DFT results

compound & symmetry & system & functional & result \\
\hline
AlWN$_{2}$ & P3m1 & - & PBEsol & density of states within about 0.2 eV of the Fermi level 0.666 states/eV per atom; mean Fermi velocity 2.460 10⁵ m/s; shear modulus (Hill average) 102.6 GPa; Young's modulus (Hill average) 271.5 GPa; elastic constant C11 388.2 GPa; elastic constant C12 161.0 GPa \\
titanium monoboride (TiB) & Pnma & (0 0 1) surface, 9.1 Å film & LDA & density of states within about 0.2 eV of the Fermi level 0.760 states/eV per atom \\
nickel(II) telluride (NiTe) & R$\bar{3}$m & 2D sheet, 3 layers & LDA & density of states within about 0.2 eV of the Fermi level 0.677 states/eV per atom \\
CuAu$_{3}$ & Pm$\bar{3}$m & (1 1 1) surface, 4.6 Å film & PBE & density of states within about 0.2 eV of the Fermi level 0.319 states/eV per atom \\
CuCoSi$_{4}$ & R$\bar{3}$m & (11$\bar{2}$0) surface, 3.9 Å film & r2SCAN & density of states within about 0.2 eV of the Fermi level 0.323 states/eV per atom \\
niobium (Nb) & Im$\bar{3}$m & - & PBEsol & density of states within about 0.2 eV of the Fermi level 1.489 states/eV per atom; mean Fermi velocity 5.709 10⁵ m/s \\
vanadium-gallium (V$_{3}$Ga) & Cmmm & (0 1 0) surface, 8.3 Å film & RPBE+SOC & density of states within about 0.2 eV of the Fermi level 1.014 states/eV per atom \\
Nb$_{4}$CN$_{2}$ & I4/mmm & - & r2SCAN & density of states within about 0.2 eV of the Fermi level 0.439 states/eV per atom \\